Computed values

| formula | symmetry | system | method | remark | result |
|---|---|---|---|---|---|
| bare m-HfO2(-111) | - | reaction TiCl3* → TiCl2* + Cl* (further dissociation; following TiCl4 → TiCl3* + Cl*; the grafted Ti is bonded to two O of the surface), 1.31 nm² simulation cell | transition-state theory on rev-vdW-DF2//r2SCAN+rVV10 | not checked against measurements | log10[k(100 °C)/s⁻¹] 11.4; log10[k(200 °C)/s⁻¹] 11.6; log10[k(300 °C)/s⁻¹] 11.7; log10[k(400 °C)/s⁻¹] 11.8 |
| LiNbO3 | R3c | (10-10) surface, LiNbO3-type structure, 13.3 Å slab, relaxed in the 1×1 cell, cut between atomic planes 1.13 Å apart, with O outermost on both sides, on one of the slab's two faces, for the Nb atom 1.28 Å below the outermost atom | r2SCAN meta-GGA | a lower magnetic state may have been missed; a lower structure may be missing; may depend on the slab's thickness | out-of-plane displacement Δz from the bulk site (positive outward) -0.33 Å; in-plane displacement from the bulk position 0.22 Å; Bader charge 2.64 e; d_min(Nb-O) 1.763 Å |
| C1 Mo2 | Pbcn | diffusion of interstitial sulfur, kick-out configuration with S in place of C at the energy minimum, transport along the fastest axis [001] | r2SCAN + harmonic transition-state theory | not checked against measurements; the lowest interstitial has a host atom off its site, which may take a high barrier to reach; in the undisturbed crystal it would dissolve less, bind to vacancies more strongly and perhaps move faster; one saddle of the network is mostly a move of host atoms, with an assumed prefactor; most of the impurity would be trapped at vacancies, so a measured diffusivity would be lower; reaching this path from the most stable site may cost more | log₁₀[D(100 °C)/(m² s⁻¹)] -22.6; log₁₀[D(400 °C)/(m² s⁻¹)] -15.5; log₁₀[D(800 °C)/(m² s⁻¹)] -12.3; diffusion activation energy Q (from the slope of the Arrhenius plot at 400 °C) 1.16 eV; log₁₀[D₀/(m² s⁻¹)] at 400 °C -6.9 |
| ordered In0.25Al0.75P | P-43m | palladium dopant on an indium site, atomically ordered alloy | DD-RSH-CAM | - | zero-phonon line energy E_ZPL for capture of an electron by the defect with charge 0 1.41 eV; relaxation energy for electron capture in charge state 0 0.22 eV; average phonon energy for electron capture in charge state 0 37 meV; HR factor S, lower limit (e⁻ capture, charge state 0) 6.1; classical activation energy for non-radiative electron capture by a centre of charge 0 1.55 eV; emission peak energy for radiative electron capture in charge state 0 1.18 eV |
| Rh | Fm-3m | cleavage through a sheet of interstitial O in the (111) plane, 4.0 O per nm² or 1 per 4 primitive cells of the plane, neutral cell, cut between atomic planes 2.19 Å apart | r2SCAN meta-GGA | not checked against measurements; r2SCAN probably overstates the clean faces' magnetism | change in unrelaxed cleavage energy per O atom with respect to the pristine crystal -2.41 eV; maximum traction under rigid separation 26.5 GPa; relative change in cohesive strength (peak traction) vs. the pure crystal -23.1 % |
| amorphous InGaZnO_x (In/Ga/Zn molar ratio 3/2/1) | - | O atom (bonded to 3 In and 1 Ga; 2.60 Å from the defect) at interstitial H (charge -1; as H on metal; nearest metals In at 1.8 Å, In at 1.9 Å, In at 2.7 Å, In at 3.0 Å and Zn at 3.2 Å) | HSE06 on r2SCAN geometries | such values missed their lab check; a learned potential made the glass; usually not the lowest form at this charge | ¹⁷O C_Q 4.54 MHz |
| N3 Ta4 | I4/mmm | interstitial molybdenum, vacancy-ordered B1 superstructure | RPBE on r2SCAN geometries | not checked against measurements | solution energy of Mo relative to bulk Mo 7.89 eV |
| ZnO | P63mc | wurtzite structure, under a constant hydrostatic tension of 2 GPa, in shear on (0001) along [1-100], other stresses relaxed, stress and strain counted from the hydrostatic state | RPBE | - | true shear stress τ at γ = 36.8% 8.30 GPa |
| alpha-Al2O3 | R-3c | Zr on Al's site next to Zr on Al's site, charge +1, spin 1/2, about D3 symmetry, nucleus: Zr with 6 O at 2.02 to 2.16 Å, part of the defect and with the most spin, mean of 2 alike | HSE06 hybrid DFT | hardly checked against measurements for such a metal; the orbital term is left out, and may be large; the isotropic part lacks core polarization | ⁹¹Zr anisotropic hyperfine coupling constant b (A∥ = a + 2b) -8.77 MHz |
| hydrogen-passivated silicon (111) surface outside the reaction site | - | reaction Si3H8(g) → Si2H5* + SiH3* (dissociative adsorption) at two neighbouring top atoms (bare Si and bare Si), 1.15 nm² simulation cell | transition-state theory on r2SCAN+rVV10 | this method missed its lab check on barriers; a lower path may exist | log10 of the reaction rate per free site in s⁻¹ from the gas at 1 Torr and 400 °C -0.3; log10 of the reaction rate per free site in s⁻¹ from the gas at 1 Torr and 600 °C 0.1; log10 of the reaction rate per free site in s⁻¹ from the gas at 1 Torr and 800 °C 0.4; log10 of the reaction rate per free site in s⁻¹ from the gas at 1 Torr and 1000 °C 0.6; log10 of the rate coefficient in s⁻¹ for crossing the barrier out of the adsorbed state at 400 °C 8.8; log10 of the rate coefficient in s⁻¹ for crossing the barrier out of the adsorbed state at 600 °C 9.7 |
| Ni(111) with a terrace Br coverage of 4.8 nm⁻² | - | etch step *NiBr + *Br → NiBr2(g) (the Ni is an adatom, and takes Br from the terrace), in-plane supercell area: 0.83 nm2 | r2SCAN+rVV10 | not checked against measurements; another form of the site takes a further ligand with no barrier | activation energy barrier 0.10 eV; reverse barrier height referenced to the adsorbed products 0.52 eV |
| an extra O atom in amorphous W64B20N16 | - | mean over cells, at the most stable site | r2SCAN meta-GGA | a most stable site has a host atom moved to another place, and a lower one may have been missed; a learned potential made the glass | d_min(O–host) 2.06 Å; coordination number of O 4.3 |
| clean Ru(0001) | - | band of the rock of CH3 bonded to Pt (6 modes per cell) at the reacting site after the step Pt(MeCp)Me3 → C9H15Pt* + H* (Pt(MeCp)Me3 dissociates at a C-H bond of the ring's methyl), slab model with a cell area of 1.0 nm² | r2SCAN+rVV10 | such values missed their lab check in r2SCAN+rVV10; the product may have lower forms | intensity-weighted average harmonic wavenumber 877 1/cm; harmonic freq. (deuterated, H → D) 660 1/cm |
| the gas-phase protolysis RhF6 + CH3C(O)OH → Rh(CH3C(O)O)F5 + HF | - | - | ωB97M-V//ωB97X-D3(BJ) | this method missed its lab check on activation energies | quartet-path enthalpy barrier at 298 K measured from the separated reactants -32.1 kJ mol⁻¹ |
| BPSG with an atomic ratio B:P:Si = 3:2:14 (modeled as Si28B6P4O75) | - | reaction P=O + H2 → P(H)-OH of one molecule with one P=O bond, selected typical bond: 1.45 Å, bonds from target P to O: 1.45, 1.56, 1.56 and 1.58 Å, coordination of the double-bond O: 1 P | PBE0-D3(BJ) on r2SCAN+rVV10 geometries | the glass is a bond-switching model | calculated band gap at Γ of the host cell before the molecule is added 7.73 eV; calculated reactant-state energy gap of the cell at the Gamma point (molecule alongside) 7.82 eV; calculated supercell bandgap at the Γ point in the transition state 6.00 eV; calculated HOMO–LUMO gap of the product cell at Γ 7.81 eV |
| the reaction SiIOH* → SiOH* + I* on Mo/Si-terminated tetragonal MoSi2(110) | - | - | optB88-vdW//rev-vdW-DF2 | the same calculation in rev-vdW-DF2 missed its lab check; the saddle has no imaginary mode on a rigid slab | forward activation barrier from the adsorbed reactant 0.00 eV |
| ordered Hf0.5Zr0.5O2 | Pc | tungsten–gallium complex (W_Hf–Ga_Hf), polar orthorhombic phase, Hf and Zr in alternate (001) planes, charge -2, spin 3/2, about C1 symmetry, nucleus: Zr with 7 O at 2.04 to 2.25 Å, 3.43 Å from the atom with the most spin | HSE06 hybrid DFT | hardly checked against measurements for such a metal; the isotropic part lacks core polarization | ⁹¹Zr anisotropic hyperfine coupling constant b (A∥ = a + 2b) 0.27 MHz |
| Ti | P6_3/mmc | Si_Ti at the unstable stacking fault along the 1/3[-12-10] slip path on (10-10) | RPBE on r2SCAN geometries | not checked against measurements | E_seg at the site nearest the fault plane, negative for binding 0.488 eV; segregation energy at the lowest-energy site near the fault (negative = bound) -0.154 eV |
| W | Im-3m | ordered alloy formed by replacing 1 out of every 16 W atoms with Rh, neutral W15Rh supercell, space group Pm-3m, uniaxial tension along [100], transverse stresses relaxed | r2SCAN meta-GGA | - | [010] lateral strain at a longitudinal tensile strain of 1% -0.3 %; [010] lateral strain at a longitudinal tensile strain of 2.5% -0.7 %; [010] lateral strain at a longitudinal tensile strain of 5% -1.5 %; [010] lateral strain at a longitudinal tensile strain of 7.5% -2.2 %; [010] lateral strain at a longitudinal tensile strain of 10% -3.0 %; [010] lateral strain at a longitudinal tensile strain of 12.5% -3.9 % |
| HfO2:Y,W (6.25 and 3.12 cat%, respectively) in the monoclinic P21/c phase | - | 0 GPa, Hf29Y2WO64 quasirandom supercell, single configuration | DFT (PBEsol) | not checked against measurements | mean high-frequency relative permittivity 5.01 |
| amorphous InGaZnO_x (In/Ga/Zn molar ratio 1/1/2) | - | Zn atom (bonded to 4 O at 1.90 to 2.03 Å) (the higher in coupling of 2 such), non-defective cell, melt-quench realization 8 | HSE06 on r2SCAN geometries | such values missed their lab check; a learned potential made the glass | C_Q (e²qQ/h) of ⁶⁷Zn -18.5 MHz |
| Co | Fm-3m | type A step (close-packed edge, {100}-type riser) between (111) terraces, non-reconstructed (557) vicinal slab, 1 ML step height, 12.0 Å terrace width | RPBE on rescaled PBEsol geometries | the same calculation in r2SCAN+rVV10 missed its lab check | formation energy per step-edge period 425 meV; ledge energy per unit length 169.2 meV/Å |
| Fe on Ga's site with added H near the interface of SiO2 on the polar faces of GaN | - | 3.2 Å from the SiO2/Ga-face GaN(0001) interface (interface 1), on the GaN side | HSE06 hybrid DFT | one site in one model; its depth differs with its charge; this method missed its lab check | isotropic HFCC (57Fe) of the atom with the largest spin population, charge state -1 -29.0 MHz |
| amorphous InGaZnO_x (In/Ga/Zn molar ratio 4/1/1) | - | In atom (bonded to 6 O and 1 H; to 7 O without the defect; 2.06 Å from the defect) at an O vacancy holding two H (charge 0; as two H on metals; the missing O was bonded to 3 In and 1 Zn; nearest metals In at 2.2 Å, Zn at 2.2 Å, In at 2.3 Å, In at 2.5 Å and Ga at 3.2 Å) | LAK on r2SCAN geometries | such values missed their lab check, which had only other elements; a learned potential made the glass; the sign means little, as η is near 1 | C_Q (e²qQ/h) of ¹¹⁵In -177 MHz |
| non-crystalline Ga2O3 | - | O atom (bonded to 3 Ga at 1.86 to 1.90 Å), non-defective cell, melt-quench realization 6 | r2SCAN meta-GGA | such values missed their lab check; a learned potential made the glass | ¹⁷O C_Q 6.30 MHz; EFG asymmetry parameter η 0.13 |
| wurtzite Al0.67Sc0.33N(0001) capacitor with short-circuited W(110) electrodes | - | abrupt-interface single-domain slab with 10 cation planes, minority cations forming ordered zigzag chains, film lattice imposed in plane on bcc W | r2SCAN+rVV10 | not checked against measurements | out-of-plane electric field E_film (negative if opposed to the polarization P) 2.3 MV/cm |
| SiO2(101) (α-cristobalite, 4.9 single silanols/nm²) | - | loss peak (mostly the O-H stretch of OH bonded to Si) in the infrared difference spectrum (after less before, reacting groups only, field normal to the surface, 20 cm-1 line width) of the step O-SiMe3* + SiH2Cl2 → O-SiH2Cl* + SiMe3Cl (earlier: SiMe3(NMe2) binds at O-H and loses NMe2 as HNMe2), slab model with a cell area of 1.6 nm² | r2SCAN+rVV10 | such values missed their lab check in r2SCAN+rVV10; the product may have lower forms | harmonic vibrational wavenumber ν̃ 3783 1/cm |
| (-111)-oriented monoclinic ZrO2 after surface hydroxylation (4.5 × 10¹⁴ OH/cm² in bridging sites) | - | C atom (bonded to 2 H and 2 C; one of 2 alike) of intact adsorbed BuPO3H2, 0.75 nm⁻² coverage | PBEsol ΔSCF on r2SCAN+rVV10 geometries | not checked against measurements; at best metastable, as a reacted form is lower | core-level C 1s binding-energy shift (relative to C bonded to 2 H and 2 C in gaseous BuPO3H2, a mean over 2 such atoms) -0.66 eV |
| cubic perovskite SrTiO3 | - | rhodium dopant on a titanium site | G₀W₀@r2SCAN + r2SCAN relaxation energies | less sure for a partly filled d or f shell; the host's gap is unsure; not converged with the cell's size; not checked against measurements | (-/0) defect level above the top of the valence band 1.28 eV |
| glassy SnO2 | - | one H2 molecule, guest in the most stable position of one cell, its centre 2.42 Å from the nearest atom of the empty glass, nearest guest–host pair H–O at 2.08 Å | r2SCAN+rVV10 | not checked against measurements; a learned potential made the glass; for the intact gas, which may also react with the glass | solution energy (relative to the free gas, negative if bound) 0.08 eV; zero-point correction to the dissolution energy 0.12 eV |
| Mo | Im-3m | isolated [100] nanowire with a diameter of 1.95 nm, made, periodic cell containing 60 atoms | PBEsol on rescaled r2SCAN geometries | this method missed its lab check on elements' work functions | work function 4.24 eV |
| ZrCp adsorbed on Al-terminated D023-ZrAl3(110) | - | - | rev-vdW-DF2 | - | minimum bond length from adsorbed-species zirconium to surface aluminum 2.77 Å; longest zirconium-carbon bond length in the adsorbate 2.52 Å; maximum C–C bond distance in the adsorbate 1.43 Å |